{"formula": "ZrO2(-111) (monoclinic, hydroxylated, bridging OH at 4.5 nm⁻²)", "case": "surface O atom (bonded to 2 Zr, and to Si of the adsorbate; 0.1 Å below the adsorbate-free surface's top heavy atom) beside the adsorbed product of the step O-H* + SiH(NMe2)3 → O-SiH(NMe2)2* + HNMe2, adsorbed at a surface density of 0.75 × 10¹⁴ per cm²", "xc": "r2SCAN+rVV10", "remark": "the product may have lower forms", "minimum bond distance r_min(O–Zr) [Å]": 2.16, "max. O-Zr bond distance [Å]": 2.68, "bond length between surface O and adsorbate Si [Å]": 1.60}